DFT results

Within rev-vdW-DF2, a layer of atomic N on the Si-terminated tetragonal MoSi2(112) surface (4.8 N atoms per nm²) (remark: this method missed its lab check on pure metals) is found to have a mean adsorption energy per N atom (N taken from gaseous NH3 minus 3/2 H2, negative if exothermic) of -0.01 eV.